[r2SCAN+rVV10] glassy Ta₃N₅, reaction Ta-N + H2 → Ta-H + H-N of one molecule with one Ta-N bond, at one 2.18 Å bond picked as typical, with the attacked Ta bonded to 6 N, and the leaving N to 3 Ta at angles of 92° and 95° to the bond, with the molecule beside it, before it reacts (remark: a learned potential made the glass): d(Ta–N) between the attacked and leaving atoms = 2.20 Å, distance of the molecule's attacking hydrogen atom from the attacked tantalum atom = 3.19 Å, internuclear distance r between the attacking and transferred H atoms of the molecule = 0.76 Å, distance of the transferred hydrogen atom from the leaving nitrogen atom = 2.05 Å